Computed values

Within PET-OMAD-S (machine-learned potential), Y3PdPtCd4 (Cm) is found to have a shear modulus (Hill average) of 27.44 GPa, a Young's modulus (Hill average) of 73.14 GPa, a highest zone-centre vibration of the computed cell of 196.7 cm⁻¹, an energy of mixing from Y3Pd2Cd4 and Y3Pt2Cd4 in the C2/m structure of -1.306 meV/atom, a Poisson's ratio (Hill average) of 0.333 and a longitudinal speed of sound in a polycrystal of 3.585 km/s. MnIn (P4/mmm) was studied in HISS (remark: doubtful), where its shear modulus (Hill average) equals 29.67 GPa, its Young's modulus (Hill average) equals 76.16 GPa, its elastic constant C11 equals 99.39 GPa, its elastic constant C12 equals 40.67 GPa, its elastic constant C13 equals 35.61 GPa and its elastic constant C33 equals 104.6 GPa. Within Stillinger-Weber (force field), CdHg4Te5 (Imm2) is found to have a shear modulus (Hill average) of 15.43 GPa, a Young's modulus (Hill average) of 41.28 GPa, a Poisson's ratio (Hill average) of 0.338, a longitudinal speed of sound in a polycrystal of 2.870 km/s, a transverse speed of sound in a polycrystal of 1.421 km/s and an elastic Debye temperature of 147.0 K. In experiments on Hg0.8Cd0.2Te (alloy, F-43m), the Young's modulus is 48.1 GPa (single crystal, (111) face, Bridgman-grown). Within SevenNet-0 (machine-learned potential), Mg6Sc6Zr2Ti (Fmmm) is found to have a shear modulus (Hill average) of 13.40 GPa, a Young's modulus (Hill average) of 37.37 GPa, a highest zone-centre vibration of the computed cell of 219.4 cm⁻¹, a Poisson's ratio (Hill average) of 0.394, a longitudinal speed of sound in a polycrystal of 4.980 km/s and a transverse speed of sound in a polycrystal of 2.082 km/s. MnPd3PtZn3 (Pmmm) was studied in PET-OMat-S (machine-learned potential), where its shear modulus (Hill average) equals 52.75 GPa, its Young's modulus (Hill average) equals 140.9 GPa, its highest zone-centre vibration of the computed cell equals 215.8 cm⁻¹, its energy of mixing from MnPd4Zn3 and MnPt4Zn3 in the Pmmm structure equals -11.35 meV/atom, its Poisson's ratio (Hill average) equals 0.335 and its longitudinal speed of sound in a polycrystal equals 4.429 km/s. Within PET-OMat-S (machine-learned potential), Sn2Ge2Si9C (Cm) is found to have a shear modulus (Hill average) of 46.56 GPa, a Young's modulus (Hill average) of 115.9 GPa, a highest zone-centre vibration of the computed cell of 669.9 cm⁻¹, an energy of mixing from Ge4Si9C and Sn4Si9C in the Cm structure of 8.617 meV/atom, a Poisson's ratio (Hill average) of 0.244 and a longitudinal speed of sound in a polycrystal of 6.089 km/s. Within SevenNet-0 (machine-learned potential), Fe3In2Si3 (P-1) is found to have a shear modulus (Hill average) of 33.91 GPa, a Young's modulus (Hill average) of 94.56 GPa, a highest zone-centre vibration of the computed cell of 430.0 cm⁻¹, a Poisson's ratio (Hill average) of 0.394, a longitudinal speed of sound in a polycrystal of 5.218 km/s and a transverse speed of sound in a polycrystal of 2.179 km/s. Co4NiSi10 (I4/mmm) was studied in GFN1-xTB (tight binding), where its shear modulus (Hill average) equals 40.01 GPa, its Young's modulus (Hill average) equals 110.1 GPa, its elastic constant C11 equals 218.0 GPa, its elastic constant C12 equals 106.5 GPa, its elastic constant C13 equals 128.9 GPa and its elastic constant C33 equals 174.0 GPa.